Simulation summary

When the (010) surface of CoPt6Ni5 in Cmmm (17.1 Å film) is calculated with r²SCAN, the work function Φ is 5.22 eV.